Compound	Symmetry	System	Functional	Self-trapping energy E<sub>ST</sub> [eV]	E<sub>t</sub> − E<sub>v</sub> [eV]	Structural distortion energy ΔE<sub>dist</sub> [eV]
rhombohedral tricalcium borate	R-3c	self-trapped hole (STH)	r2SCAN	0.70	2.14	1.44